DFT results

At the r2SCAN+rVV10 level, a shorted metal-ferroelectric-metal structure of Pca2_1 Hf$_{0.5}$Zr$_{0.5}$O$_2$(001) with Rh(110) as top and bottom electrodes (8 cation planes thick, ordered alloy, fcc Rh strained to fit the film, abrupt single-domain model, polarization counted from cubic fluorite, polarized from bottom to top, with one O vacancy in the outermost layer at the top interface, one per 79 Å², neutral cell, planes counted from the interface that the polarization points away from) (remark: not checked against measurements) shows a ΔE$_{band}$ relative to E$_F$ at cation plane no. 1 (defective − defect-free) of -0.07 eV, a ΔE$_{band}$ relative to E$_F$ at cation plane no. 2 (defective − defect-free) of -0.10 eV, a ΔE$_{band}$ relative to E$_F$ at cation plane no. 3 (defective − defect-free) of -0.15 eV, a ΔE$_{band}$ relative to E$_F$ at cation plane no. 4 (defective − defect-free) of -0.20 eV, a ΔE$_{band}$ relative to E$_F$ at cation plane no. 5 (defective − defect-free) of -0.24 eV and a ΔE$_{band}$ relative to E$_F$ at cation plane no. 6 (defective − defect-free) of -0.28 eV.
According to r2SCAN+rVV10, a shorted metal-ferroelectric-metal structure of Pca2_1 Hf$_{0.5}$Zr$_{0.5}$O$_2$(111) with Ru(0001) as top and bottom electrodes (6 cation planes thick, ordered alloy, hcp Ru strained to fit the film, abrupt single-domain model, polarization counted from cubic fluorite, polarized from bottom to top, with one O vacancy in the outermost layer at the bottom interface, one per 45 Å², neutral cell, planes counted from the interface that the polarization points away from) (remark: not checked against measurements) has a ΔE$_{band}$ relative to E$_F$ at cation plane no. 1 (defective − defect-free) of -0.02 eV, a ΔE$_{band}$ relative to E$_F$ at cation plane no. 2 (defective − defect-free) of -0.13 eV, a ΔE$_{band}$ relative to E$_F$ at cation plane no. 3 (defective − defect-free) of -0.08 eV, a ΔE$_{band}$ relative to E$_F$ at cation plane no. 4 (defective − defect-free) of -0.05 eV, a ΔE$_{band}$ relative to E$_F$ at cation plane no. 5 (defective − defect-free) of -0.03 eV and a ΔE$_{band}$ relative to E$_F$ at cation plane no. 6 (defective − defect-free) of -0.01 eV.